Calculations on SiH3F (P21/c) with r²SCAN+rVV10 yield a n(Si 3p) per atom summed over filled states of 1.9, a barycentre of the filled part of the Si 3p band referenced to the valence band edge E_v of -1.76 eV, a n(H 1s) per atom summed over filled states of 1.1, a barycentre of the filled part of the H 1s band referenced to the valence band edge E_v of -1.73 eV, a n(F 2p) per atom summed over filled states of 5.6 and a barycentre of the filled part of the F 2p band referenced to the valence band edge E_v of -3.53 eV.
Calculations on Ni6LaAs4 (P-6m2) with DFT (r2SCAN) yield a position of the reflectivity dip of 460 nm and a dip reflectance of 40 %.